Within ωB97M-V/C-PCM//B3LYP-D4, aq. HO₂⁻ oxidation of Si(OH)₃-Si(SiH₃)₃ (Si-Si bond, Si cluster model) (microsolvated by 3 additional H2O, c(etchant) = 1 mol/L, oxidation in multiple steps) (remark: this method missed its lab check) is found to have an effective activation Gibbs energy at 25 °C (maximum rise above the lowest preceding minimum, reactants included) of 39.5 kJ mol⁻¹ and a lg(k/s⁻¹) per bond from Eyring theory at 25 °C and c(etchant) = 1 mol/L of 5.9. Co at the Ir(111)/β-Si₃N₄(0001) coincidence interface (substitution at the most open Ir site, coverage one solute per 1.60 nm², 25 and 3 surface cells matched, relative rotation 30°, Si₃N₄ strained 3.2% and 3.2%) was studied in DFT (r2SCAN) (remark: not checked against measurements; an idealized interface, with no sites tried inside the Si3N4), where its segregation energy relative to a substitutional site in bulk Ir (negative = favorable segregation) equals -0.37 eV. An O atom (bonded to 2 In and 1 Ga; 3.00 Å from the defect) at interstitial H (charge -1; as H on metal; nearest metals Ga at 1.7 Å, In at 1.8 Å, Ga at 2.7 Å, In at 3.1 Å and Ga at 3.3 Å) in amorphous InGaO_x (In/Ga = 1/1) was studied in HSE06 on r²SCAN geometries (remark: such values missed their lab check; a learned potential made the glass; usually not the lowest form at this charge; includes a lasting rearrangement of the glass), where its ¹⁷O quadrupolar coupling constant C_Q equals 6.25 MHz. Within DFT (r2SCAN), vacancy-mediated Sn diffusion in tantalum diboride (TaB₂) (space group #191) (occupying the Ta lattice site, associated with a missing Ta atom) (remark: not checked against measurements; the ideal crystal is unstable in this method; activation energies built on it missed their lab check) is found to have an Em in the (001) plane of 4.99 eV, an upper bound on the 3D migration barrier of 7.90 eV and an energy of the highest solute–vacancy exchange transition state above the lowest-energy solute–vacancy pair of 0.93 eV. Within PBE0-D3(BJ)/SMD//B3LYP-D4, the aqueous cleavage of the Si-O bond of Si(OH)3-OGe(OH)3 (a cluster model of SiGe's oxide) by HF with HCl (3 additional explicit water molecules, 1 M preassociated etchant, associative pathway) (remark: this method missed its lab check) is found to have a ΔG(separated reactants → product complex) at 25 °C of -11.3 kJ mol⁻¹. Within rev-vdW-DF2, the band of the antisymmetric N-C stretch of CH3 bonded to N (mixed with the rock of CH3 bonded to N; the lower in wavenumber of 2 such; one mode per cell) at the reacting site before the step SiMe3* → SiMe2* + Me* (earlier: SiMe3(NMe2) dissociates at its bond to NMe2) on pristine Al(111) (cell area 1.1 nm²) (remark: not checked against measurements) is found to have an infrared intensity per cell for polarization perpendicular to the surface of 0.0 km/mol. Within HSE06 on r²SCAN+rVV10 geometries, wurtzite-structure GaN with 33.3% of its cation sites occupied by Gd (uniform switching path through layered-hexagonal, (0001) film, ε_biax = +2%, one quasirandom Ga₃₂Gd₁₆N₄₈ cell) (remark: 4f levels left out) is found to have a calculated E_gap (at the transition state) of 2.32 eV. gaseous VCl3(NHtBu)⁺ (singlet, cation of: (tert-butylamido)trichlorovanadium) was studied in ωB97X-D3(BJ) (remark: the ion is at best metastable), where its net atomic charge of vanadium in the Hirshfeld scheme equals 0.47 e, its least positive Hirshfeld partial charge among the chlorine atoms equals 0.04 e, its highest Hirshfeld charge on any Cl atom equals 0.08 e and its Hirshfeld group charge of t-BuNH equals 0.38 e. antipolar orthorhombic Pbca ZrO₂ with a cerium cation fraction of 12.5% (in-plane lattice fixed to the polar phase's (001) plane at 0% biaxial strain, most stable orientation of this phase, one Zr₂₈Ce₄O₆₄ special quasirandom structure) was studied in DFT-LDA (remark: not checked against measurements), where its energy referenced to the polar Pca21 film equals -3.0 meV per formula unit. A Tc atom occupying a Si lattice site in 4H-carborundum (space group #186) (4H polytype, charge +1, spin 1, on the quasi-cubic site of Si, about C3v symmetry, nucleus: C with 3 Si at 1.89 to 1.91 Å and 1 Tc at 1.97 Å, 1.97 Å from the atom with the most spin, mean of 3 alike) was studied in hybrid DFT (HSE06), where its isotropic ¹³C hyperfine coupling constant equals -12.5 MHz, its ¹³C anisotropic hyperfine parameter b (A∥ = a + 2b) equals -1.27 MHz, its spin-up minus spin-down electron count in the atom's Voronoi cell equals 0.025 electrons, its l = 0 projected spin population in the atom's PAW sphere equals -0.004 electrons and its integrated p spin density inside the atomic PAW sphere equals -0.007 electrons. the surface reaction SiClOCH₃* → CH₃O* + SiCl* on the Si termination of HfSi(210) indexed with b < c < a was studied in r²SCAN+rVV10//rev-vdW-DF2 (remark: the same calculation in rev-vdW-DF2 missed its lab check), where its forward barrier Ea,fwd, referenced to the adsorbed reactant equals 0.55 eV. V-doped Si (Fd-3m, 3.12 at.% substitutional V, 1.5×10²¹ cm⁻³) (neutral dopants in a periodic supercell, undoped r2SCAN lattice parameters, without SOC) was studied in HSE06 on r²SCAN geometries (remark: not checked against measurements; its carriers are neither clearly free nor bound; the valence band edge is ill-defined), where its majority-channel V d-level centroid in the conduction band, E − E_VBM equals 1.70 eV, its bottom of the V d level in the majority-spin channel of the conduction band, relative to the valence band maximum equals 1.67 eV, its E_top − E_VBM of the majority-spin V d resonance in the conduction band equals 1.77 eV, its filling fraction of the majority-spin V d state in the conduction band equals 0.0 % and its vanadium share of the majority-spin V d band in the conduction band equals 55 %. Within rev-vdW-DF2, the band of the N-H stretch of weakly hydrogen-bonded NH2 bonded to Hf and Si (the lower in wavenumber of 2 such; one mode per cell) at the reacting site after the step N-H* + HfBr4 → N-HfBr3* + HBr on β-Si₃N₄(0001) with NH₂ and NH coverages of 6.0 and 6.0 nm⁻² (cell area 1.5 nm²) (remark: not checked against measurements; the product may have lower forms) is found to have an infrared intensity per cell for polarization perpendicular to the surface of 36 km/mol. Within rev-vdW-DF2, SiICH₃(ads) → CH₃(ads) + SiI(ads) on C49-TiSi₂(021) (Si termination, a < c < b) is found to have a stretched C-Si bond length in the TS geometry (bond breaking) of 2.14 Å, an imaginary frequency of the transition state (magnitude, rigid slab) of 249 cm⁻¹, a net Bader charge of the adsorbate at the transition state of -0.37 e and a ZPE correction to the forward barrier of -0.06 eV. Si on Ga's site at the Ga core of the 30° Shockley partial in gallium(III) antimonide (GaSb) (space group #216) (Burgers vector 1/6⟨112⟩, line along ⟨110⟩, glide plane (111), core structure: glide set, with its core atoms paired along the line, one defect per 17.3 Å of line) was studied in DFT (r2SCAN), where its nearest-neighbor distance of Si at the dislocation core, charge state +1 equals 2.53 Å, its Löwdin charge on Si at the dislocation core in charge state +1 equals 0.01 e, its core-centre distance of the minimum-energy site, charge +1 equals 0.6 Å and its Voronoi excess volume, before segregation, of its most favourable core site at charge +1 equals -4.7 %. Within DFT (PBEsol), a single Mn adatom on Ru(0001) under 1.5% of biaxial compression (remark: not checked against measurements) is found to have a surface migration energy by the hopping mechanism, easiest direction of 0.183 eV. O₂ on an otherwise clean Cu(110) surface (coverage 0.93 × 10¹⁴ cm⁻², molecular state) was studied in r²SCAN+rVV10 (remark: this method missed its lab check; at best metastable, as a reacted form is lower in r2SCAN+rVV10), where its energy of adsorption, negative when adsorption is favorable equals -1.92 eV. The reaction Al* + 3 F* + 2 CH3COOH(g) → Al vacancy + AlF(CH3COO)2(g) + 2 HF(g) at a top Al atom (originally bonded to 5 F) on alpha-AlF₃ (01-12), 5-fold coordinated site (1.92 nm² surface cell) was studied in rev-vdW-DF2//r²SCAN+rVV10 (remark: r2SCAN+rVV10 missed its lab check on which materials etch), where its overall reaction energy, normalised to the number of atoms removed equals 4.46 eV. Within LC-ωPBE-D3(BJ)/SMD//B3LYP-D4, the aqueous cleavage of the Sn-O bond of Sn(CH3)2(OH)-OSn(OH)2CH3 (a cluster model of a tin-oxo resist) by HF with H3O⁺ (microsolvated by 3 additional H2O, c(preassociated etchant) = 1 mol/L, entering ligand first adds to the metal center) (remark: this method missed its lab check; a lower path may exist; the metal has fewer neighbors than in many solids, so may react far more easily than its film; the metal may hold too few waters; ωB97M-V's barriers on metals are below measured ones; forms with a further bridge, which can be much lower, were left out) is found to have an effective activation Gibbs energy at 25 °C (maximum rise above the lowest preceding minimum, reactants included) of 36.6 kJ mol⁻¹ and a log10 of the Eyring rate constant per bond (s⁻¹) at 25 °C and 1 M preassociated etchant of 6.4. Within r²SCAN+rVV10, a free-standing (010) nanosheet of β-Ga₂O₃ (C2/m) containing 10 layers of cations (indexed to lattice parameters 12.2, 3.0 and 5.8 Å, both faces N-substituted, each with 2 × (2 N for 3 O) per 69 Å² cell) (remark: not checked against measurements; it may have no barrier to the lower form; only metastable) is found to have a separation of cation layers 1 and 2 (layer 1 at the face with the higher vacuum level) of 1.355 Å, a separation of cation layers 2 and 3 (layer 1 at the face with the higher vacuum level) of 1.774 Å, a separation of cation layers 3 and 4 (layer 1 at the face with the higher vacuum level) of 1.414 Å, a separation of cation layers 4 and 5 (layer 1 at the face with the higher vacuum level) of 1.584 Å, a separation of cation layers 5 and 6 (layer 1 at the face with the higher vacuum level) of 1.481 Å and a separation of cation layers 6 and 7 (layer 1 at the face with the higher vacuum level) of 1.573 Å. The etch step ClF3(g) → ClF2 (on 1 In and 1 O) + F (on 2 In) (ClF3 breaking its Cl-F bond) on In₂O₃(111) (bixbyite, Ia-3, clean surface) (1.78 nm² surface cell) was studied in r²SCAN+rVV10, where its vacuum-aligned HOMO level of the starting slab equals -6.52 eV, its slab conduction band minimum (CBM) including surface states, relative to vacuum, before reaction equals -5.13 eV and its dipole change Δμ per cell along the outward surface normal (TS minus starting surface) equals -0.57 e Å. Within PBEsol on rescaled r²SCAN geometries, P trapped at a vacancy of C in Ti₂AlC (space group #194) (P coordination: 6 Ti, incl. E_f(V_C) vs. elemental C, P source: P2 gas) (remark: not checked against measurements) is found to have a dissolution energy neglecting zero-point vibrations of -0.18 eV and a solution energy E_sol with r²SCAN ZPE of -0.12 eV. Within HSE06 ΔSCF on r²SCAN+rVV10 geometries, a C atom (in a molecule with no bond to the surface; bonded to 3 H and N; one of 4 alike) of intact adsorbed Hf(NEtMe)4 on α-cristobalite SiO2(101) with 2.4 OSiMe3 and 2.4 OH per nm² (coverage 0.61 per nm²) (remark: its lab check passed, but had no case like this; one of several forms of this termination) is found to have a C 1s binding energy (referenced to the vacuum level of the adsorbate-free surface, calibrated to one measured line) of 289.95 eV. Within DFT (r2SCAN), a pair made of a substitutional N dopant and a substitutional Au dopant in elemental silicon (Si) (μ_tot(q = +1) = 1 μB, μ_tot(q = 0) = 2 μB) (remark: the spin is unsure; such energies were too low in their lab check) is found to have a vertical emission energy for recombination of a conduction band electron with the defect in charge state +1 of 0.64 eV, an E_opt (vertical), electron photoionization to the conduction band from charge 0 of 0.77 eV and an optical ionization energy (vertical) for hole detrapping from charge +1 of 0.13 eV.